Simulation summary

monoclinic Ga4 Ni3 in C2/m, #12, (110) slab, t_film = 10.9 Å by WC => work function 4.35 eV
TiSnSe4 in P2/m, sheet, 1 layer by PBE+D3(BJ) => work function 5.63 eV
tetragonal Bi1 Nb1 in I4_1md, #109, (110) slab, t_film = 8.2 Å by AM05 => work function 3.79 eV
epsilon-Cu3Sn in Pmmn, #59, (100) slab, t_film = 8.5 Å by PBE => work function 4.48 eV
monoclinic ordered Hf0.5Zr0.5SeTe in P2/m, #10, freestanding sheet, 1 monolayer by rev-vdW-DF2 => work function 5.11 eV
tetragonal C1 Hf4 N2 in I-4m2, #119, (100) slab, t_film = 9.0 Å by PBEsol => work function 3.08 eV
Ti2CoCu in P21/m, (010) surface, 6.0 Å film by PBEsol => work function 2.96 eV
TiPtSi2 in Pmn21, (100) surface, 3.6 Å film by PBEsol (remark: doubtful) => work function 3.85 eV
orthorhombic Nb1 W1 in Cmmm, #65, (010) slab, t_film = 9.0 Å by r2SCAN+SOC => work function 4.68 eV
beta′-CuZn, (110) slab, t_film = 10.5 Å by LDA => work function 4.78 eV
TiNbC2 in R-3m, (11-20) surface, 6.2 Å film by r2SCAN => work function 3.79 eV
Al1 Ge1 Mn1, (100)-cut slab, ~8 Å thick by RPBE => work function 4.32 eV